DFT results

Crystal	Symmetry	Functional	Density of states within about 0.4 eV of the Fermi energy [states/eV per atom]
TiMoS2Se2	No. 187	PBEsol	0.366